First-principles data

| Crystal | Space group | experiment | Theory | Remark | Result |
|---|---|---|---|---|---|
| Sc2ZrO | Cmmm | - | r2SCAN | - | bulk modulus 101 GPa |
| (104) Ta<sub>3</sub>W surface | P4/mmm, no. 123 | - | r2SCAN | - | work function 4.87 eV |
| RbLi3TiS4 | P-43m, cubic | - | HSEsol | - | calculated least direct gap 4.22 eV; calculated band gap with spin-orbit coupling 3.90 eV; density 2.02 g/cm³; energy above competing phases 36 meV/atom |
| La3As4 | Fdd2 | - | r2SCAN+rVV10 | - | density 6.30 g/cm³; energy above competing phases 140 meV/atom; cohesive energy 5.01 eV/atom; states at Fermi level 0.66 per eV per atom |
| NiGaAlS<sub>4</sub> | P4<sub>1</sub>22, no. 91 | - | r2SCAN+rVV10 | - | formation energy -0.91 eV/atom |
| Sc5Hf3Ni8 | Pm-3m | - | PBEsol | - | calculated band gap 0.00 eV |
| BiCuInSe<sub>4</sub> | I-4m2, no. 119 | - | r2SCAN+rVV10 | - | magnetic moment 0.00 μB/atom |
| FeCoPd<sub>2</sub>As<sub>2</sub> | P-4m2, no. 115 | - | r2SCAN | the magnetic order is undecided | largest atomic moment 2.22 μB; magnetisation 0.00 T; size of the spin polarisation at Fermi level 0.00 % |
| CaWS4 | I41/a | - | r2SCAN | - | formation energy -1.06 eV/atom |
| full-Heusler Co<sub>2</sub>FeAl | - | - | PBEsol | - | shear modulus 110 GPa; Young's modulus 281 GPa |
| CuCF<sub>6</sub> | P2<sub>1</sub>, no. 4 | - | r2SCAN+rVV10 | - | calculated least direct gap 1.56 eV |
| (01-12) CaZr<sub>2</sub>CN<sub>2</sub> surface | P-3m1, no. 164 | - | r2SCAN | - | work function 3.10 eV |
| Mn<sub>2</sub>GeO<sub>4</sub> | I-42d, no. 122 | Mn2GeO4 (high-pressure form, orthorhombic, Pbam): density 5.69 g/cm³ (X-ray density, X-ray diffraction) | r2SCAN | - | density 4.49 g/cm³; energy above competing phases 17 meV/atom; cohesive energy 5.00 eV/atom |
| CrSn2O6 | P-421m | - | r2SCAN+U+rVV10 | - | formation energy -1.99 eV/atom |
| Pt4Si | P4/nmm | - | r2SCAN | - | density 17.45 g/cm³; energy above competing phases 4 meV/atom; cohesive energy 5.96 eV/atom; states at Fermi level 0.45 per eV per atom |
| CaMgIn<sub>2</sub>O<sub>5</sub> | Cmcm, no. 63 | - | r2SCAN | - | calculated least direct gap 3.07 eV |
| Ga(CO<sub>3</sub>)F | Pna2<sub>1</sub>, no. 33 | - | r2SCAN+rVV10 | - | calculated band gap 5.55 eV |
| TaSiO4 | P1 | - | r2SCAN | - | magnetic moment 0.00 μB/atom |
| S | C2, no. 5 | S (octahedral (orthorhombic), Fddd): density 2.07 g/cm³ (273 K) | rev-vdW-DF2 | - | density 1.92 g/cm³ |
| ZnPdScF7 | P21/c | - | r2SCAN | - | largest atomic moment 1.38 μB; magnetisation 0.00 T; lead of parallel spins over the best other order -72.9 meV per magnetic atom |
| Sr3ScInSb4 | P-4m2 | - | r2SCAN | the magnetic order is undecided | magnetic moment 0.00 μB/atom |
| Mg<sub>4</sub>Si<sub>2</sub>O<sub>7</sub>(OH)<sub>2</sub> | Imm2, no. 44 | - | r2SCAN+rVV10 | - | formation energy -2.68 eV/atom |
| NiRuO3(OH) | Pm, monoclinic | - | r2SCAN+U | - | magnetic moment 0.14 μB/atom |
| YVO<sub>3</sub> | P6<sub>3</sub>mc, no. 186 | - | r2SCAN+U | - | bulk modulus 172 GPa |
| GaSi | P-3m1, no. 164 | - | r2SCAN | - | volume 21.9 Å³/atom |
| VOF | P1, no. 1 | VOF (rutile, P42/mnm): density 4.46 g/cm³ (directly observed density) | r2SCAN+U | - | density 4.39 g/cm³; energy above competing phases 58 meV/atom |
| CoPb | P4/nmm, no. 129 | - | r2SCAN | - | volume 21.0 Å³/atom |
| CaV<sub>4</sub>CoInSi | C2/m, no. 12 | - | r2SCAN | - | density 5.74 g/cm³; energy above competing phases 79 meV/atom; cohesive energy 4.43 eV/atom; states at Fermi level 0.83 per eV per atom |
| Ca2HfRuO6 | Cc, monoclinic | - | r2SCAN | - | magnetic moment 0.20 μB/atom |
| (331) LiH surface | F-43m, no. 216 | - | r2SCAN | may be polar | surface energy 0.75 J/m2 |
| Y<sub>7</sub>Ge | C2/m, no. 12 | - | r2SCAN | - | density 4.63 g/cm³; energy above competing phases 48 meV/atom; cohesive energy 4.35 eV/atom; states at Fermi level 0.71 per eV per atom |
| CdIn<sub>2</sub>GeAs<sub>4</sub> | P-42m, no. 111 | - | r2SCAN+rVV10 | - | density 5.58 g/cm³; energy above competing phases 41 meV/atom; cohesive energy 3.07 eV/atom; states at Fermi level 0.04 per eV per atom |